Computed values

crystal, symmetry, system, method, remark, result
MgIn2Se4, R-3m, -, HSE06 + spin-orbit coupling, -, undoped conductivity σ divided by scattering time τ at 600 K 6.1e-05 ×10¹⁸ per Ω m s
PbFCl-type NdOCl, -, Fe substituting for Nd, r2SCAN with HSE06 band edges, 4f levels left out, (-1/-2) double acceptor level below the conduction band 0.15 eV
Rb2HgIn2I6, P-1, -, r2SCAN+rVV10, -, Hg-site Vzz -62.4 ×10²¹ V/m²; ηQ(Hg) 0.09
CrMnIr2, P4/mmm, -, r2SCAN + spin-orbit coupling, -, anisotropy constant K -25.6 MJ/m³; magnetic anisotropy ΔE -4.3 meV per magnetic atom
IrPt4Zn5, P4/mmm, -, r²SCAN, -, Ir-site Vzz 11.7 ×10²¹ V/m²; ηQ(Ir) 0.00; magnitude of the Ir quadrupole coupling constant 231 MHz; highest nuclear quadrupole resonance frequency of iridium 116 MHz
BaPt2Zn2, I4/mmm, -, r²SCAN, -, Pt-site Vzz -17.9 ×10²¹ V/m²; ηQ(Pt) 0.00
Y2RhAu, Amm2, 197Au Mössbauer spectrum, r²SCAN, -, quadrupole splitting ΔEQ of Au -2.07 mm/s; Au-site Vzz -18.3 ×10²¹ V/m²; ηQ(Au) 0.65
CeCu2Al5, Immm, -, r²SCAN, -, mean interband ε″ (800–2500 nm) 41
beta-Zn2P2O7, C2/m, "N on O's site, site 2c at 0 0 0.5, in the growth that favours it most", r2SCAN with HSE06 band edges, -, defect formation energy at mid-gap 1.24 eV
Y3Fe7Co2, R-3m, -, r2SCAN + spin-orbit coupling, -, anisotropy constant K -0.095 MJ/m³; magnetic anisotropy ΔE -0.012 meV per magnetic atom
cubic C(110) on a B6P(10-11) substrate, -, -, r2SCAN+rVV10 with HSE06 band edges, this method missed its lab check, VBM of the film relative to the substrate 0.74 eV
Zr6MoAu, I4/mmm, Au-197 Mossbauer data, r²SCAN, -, quadrupole splitting ΔEQ of Au 0.09 mm/s; Au-site Vzz 0.87 ×10²¹ V/m²; ηQ(Au) 0.00
CsNa2Au3Sb2, R-3m, -, r2SCAN+rVV10, -, Au-site Vzz -33.5 ×10²¹ V/m²; ηQ(Au) 0.12; magnitude of the Au quadrupole coupling constant 443 MHz; highest nuclear quadrupole resonance frequency of gold 222 MHz
Y3Ga5O12, Ia-3d, temp. 300 K, r²SCAN, -, median free path ℓ of the phonons that carry heat 110 nm; thermal-conductivity-weighted median phonon group velocity 3.7 km/s; thermal-conductivity-weighted median phonon lifetime 32 ps
LaSc2NiIr2Sn3, Amm2, -, r²SCAN, -, Ir-site Vzz 39.5 ×10²¹ V/m²; ηQ(Ir) 0.02; magnitude of the Ir quadrupole coupling constant 779 MHz; highest nuclear quadrupole resonance frequency of iridium 389 MHz
MnRhSbO6, C2/c, -, HSE06, -, maximum absolute local magnetic moment on Mn (atomic-sphere integration) 3.46 μ_B; maximum absolute local magnetic moment on Rh (atomic-sphere integration) 0.53 μ_B
CsVSeS2, P-1, -, r2SCAN+rVV10 shifted to the HSE06 gap, -, calculated energy difference ΔE (absorption onset minus band gap) 0.14 eV; direct absorption onset at α = 10 μm⁻¹ 1.77 eV; coefficient of direct absorption for 589 nm light 7.2 per μm; ideal solar cell efficiency for a 0.5 μm thick absorber with direct absorption only 25.1 %
KAuSe5, Ibam, -, r2SCAN+rVV10, -, Au-site Vzz -42.7 ×10²¹ V/m²; ηQ(Au) 0.07; magnitude of the Au quadrupole coupling constant 565 MHz; highest nuclear quadrupole resonance frequency of gold 283 MHz
LiAg3Ir2O6, C2/m, -, r²SCAN, -, magnon stiffness 516 meV Å²; exchange stiffness constant 2.7 pJ/m
ordered Mg0.4Hg0.2Zn0.4Se, I-4m2, -, HSE06 + spin-orbit coupling, -, intrinsic carrier density at 900 K 3.7e+14 per cm³
LaAu3F12, R-3c, -, r²SCAN, -, La-site Vzz -2.83 ×10²¹ V/m²; magnitude of the La quadrupole coupling constant 14.1 MHz; highest nuclear quadrupole resonance frequency of lanthanum 3.02 MHz; Au-site Vzz -19.4 ×10²¹ V/m²; ηQ(Au) 0.14
Na4CuAuAs2, C2/m, -, r²SCAN, -, Au-site Vzz -48.1 ×10²¹ V/m²; ηQ(Au) 0.39; magnitude of the Au quadrupole coupling constant 636 MHz; highest nuclear quadrupole resonance frequency of gold 326 MHz
Zr6IrC4, Cmcm, -, r²SCAN, -, Ir-site Vzz -31.7 ×10²¹ V/m²; ηQ(Ir) 0.59; magnitude of the Ir quadrupole coupling constant 626 MHz; highest nuclear quadrupole resonance frequency of iridium 331 MHz
Rh2HfAl, Fm-3m, -, r²SCAN, elastically unstable, crystal density 11.1 g cm⁻³